Simulation summary

Q: What does HISS give for missing O atom near the interface of amorphous HfO2 with amorphous InGaZn4O7 (6.7 angstroms inside the InGaZn4O7 (amorphous) from interface 1) (remark: one site in one model; shallow levels aren't counted; a lower structure may be missing)?
A: The most stable charge state over the full EF range of the a-InGaZn4O7 bandgap is 2 e.

Task: estimate the TASK result for missing O atom near the interface of amorphous Al2O3 with amorphous InGaZn4O7 (at a depth of 4.1 Å in amorphous Al2O3 from interface 1, 3-fold coordinated by Al) (remark: one site in one model; shallow levels aren't counted; the defect moves or rebonds away from this site; a lower structure may be missing).
Answer: most stable charge state over the full EF range of the a-InGaZn4O7 bandgap 2 e